DFT results

one-electron reductive loss of 3 H2O from aqueous [Cu(C6H5N3)2(H2O)4]²⁺ giving [Cu(C6H5N3)2(H2O)]⁺, ligand, in any protonation state: benzotriazole / LC-ωPBE-D3(BJ)/SMD//B3LYP-D4 with no outer waters and a literature proton hydration energy (remark: the same calculation in ωB97M-V/SMD missed its lab check; the method's mean absolute error on like measurements is 0.44 V) / standard reduction potential vs SHE: 0.94 V
the aqueous half-reaction [Co(C10H12N2O8)]⁻ + H2O + e⁻ ⇌ [Co(C10H12N2O8)(H2O)]²⁻, ligand, in any protonation state: ethylenediaminetetraacetate / LC-ωPBE-D3(BJ)/SMD//B3LYP-D4 with no outer waters and a literature proton hydration energy (remark: the same calculation in ωB97M-V/SMD missed its lab check; the method's mean absolute error on like measurements is 0.44 V) / standard reduction potential vs SHE: -0.01 V
aqueous half-reaction [GeCl(OH)3] + 2 H⁺ + 2 e⁻ ⇌ [GeCl(OH)(H2O)2] / r2SCAN-D4/SMD//B3LYP-D4 with no outer waters (remark: the same calculation in ωB97M-V/SMD missed its lab check; the method's mean absolute error on like measurements is 0.26 V) / standard reduction potential vs SHE: -0.34 V
the aqueous half-reaction [Cu(HO2)(H2O)5]²⁺ + e⁻ ⇌ [Cu(HO2)(H2O)4]⁺ + H2O, ligand, in any protonation state: peroxide / PBE0-D3(BJ)/SMD//B3LYP-D4 with no outer waters and a literature proton hydration energy (remark: the same calculation in ωB97M-V/SMD missed its lab check; the method's mean absolute error on like measurements is 0.38 V; a ligand is largely a radical, so the oxidation state is only formal) / standard reduction potential vs SHE: 1.35 V
one-electron reductive loss of 2 H2O from aqueous [Cu(C3H4N2)3(H2O)2]²⁺ giving [Cu(C3H4N2)3]⁺, ligand, in any protonation state: imidazole / PBE0-D3(BJ)/SMD//B3LYP-D4 with 12 explicit outer waters (remark: the method's mean absolute error on like measurements is 0.19 V) / standard reduction potential vs SHE: 0.21 V
electrode reaction [TiOCl3(H2O)2]⁻ + H⁺ + e⁻ ⇄ [TiCl3(OH)(H2O)2]⁻ (aqueous) / PBE0-D3(BJ)/SMD//B3LYP-D4 with no outer waters (remark: the same calculation in ωB97M-V/SMD missed its lab check; the method's mean absolute error on like measurements is 0.38 V) / standard reduction potential vs SHE: -0.03 V
aqueous half-reaction [TiOCl(H2O)4]⁺ + e⁻ ⇌ [TiCl(OH)2(H2O)3] / ωB97M-V/SMD//B3LYP-D4 with no outer waters and a literature proton hydration energy (remark: this method missed its lab check; the method's mean absolute error on like measurements is 0.49 V) / standard reduction potential vs SHE: 0.02 V
aqueous half-reaction [NiF(H2O)5]²⁺ + e⁻ ⇌ [NiF(H2O)5]⁺ / PBE0-D3(BJ)/SMD//B3LYP-D4 with 12 explicit outer waters (remark: the method's mean absolute error on like measurements is 0.19 V; a species may have a lower form) / standard reduction potential vs SHE: 2.73 V
the aqueous half-reaction [GeF3(OH)2]⁻ + 2 H⁺ + 2 e⁻ ⇌ [GeF3]⁻ + 2 H2O / ωB97M-V/C-PCM//B3LYP-D4 with no outer waters (remark: the same calculation in ωB97M-V/SMD missed its lab check) / standard reduction potential vs SHE: -0.06 V
[MoO2Cl2(OH)(H2O)]⁻/[MoOCl2(OH)3]²⁻ redox couple in water / PBE0-D3(BJ)/SMD//B3LYP-D4 with 12 explicit outer waters (remark: the method's mean absolute error on like measurements is 0.19 V) / standard reduction potential vs SHE: 0.04 V
the aqueous half-reaction [WF4(OH)(H2O)] + H⁺ + e⁻ ⇌ [WF4(H2O)2] / PBE0-D3(BJ)/SMD//B3LYP-D4 with no outer waters (remark: the same calculation in ωB97M-V/SMD missed its lab check; the method's mean absolute error on like measurements is 0.38 V) / standard reduction potential vs SHE: -0.34 V
aqueous half-reaction [WO2F(OH)2(H2O)]⁻ + H⁺ + e⁻ ⇌ [WOF(OH)3]⁻ + H2O / ωB97M-V/SMD//B3LYP-D4 with 12 explicit outer waters (remark: the method's mean absolute error on like measurements is 0.19 V) / standard reduction potential vs SHE: -0.55 V